Calculated properties

(10$\bar{1}$1) IrCo surface [R$\bar{3}$m], 6.8 Å film
functional: r2SCAN
remark: doubtful: this method may have relaxed the cell to another structure than the given one
E$_{vac}$ − E$_F$: 4.96 eV

Mg4CuZn [I422], (100) surface, 6.5 Å film
functional: r2SCAN
E$_{vac}$ − E$_F$: 3.45 eV

(110) Zr$_2$Co$_3$Si$_4$ surface [Cmce], 4.8 Å film
functional: r2SCAN
E$_{vac}$ − E$_F$: 4.50 eV

(001) Ti$_6$C$_2$N surface [P4$_2$/mnm], 9.2 Å film
functional: PBEsol
E$_{vac}$ − E$_F$: 3.26 eV

(110) TiCoAgAl surface [P4mm], 12.1 Å film
functional: r2SCAN
E$_{vac}$ − E$_F$: 4.26 eV

(010) Ca$_3$Ga$_4$Al$_2$ surface [C2/m], 6.6 Å film
functional: r²SCAN+SOC
E$_{vac}$ − E$_F$: 3.69 eV

(001) Ti$_2$AlO$_5$ surface [Cmcm], 4.8 Å film
functional: optPBE-vdW
E$_{vac}$ − E$_F$: 3.81 eV

(10$\bar{1}$0) CoNiGe surface [P$\bar{6}$2m], 22.8 Å film
functional: r²SCAN+rVV10
E$_{vac}$ − E$_F$: 4.73 eV